First-principles data

## Ti3Mo13 in Amm2, orthorhombic, neutral antisite Mo on the Ti sublattice (Mo_Ti) (next to 11 Mo and 3 Ti), 32-atom cell
r2SCAN results
density of states within about 0.4 eV of the Fermi level: 0.569 states/eV per atom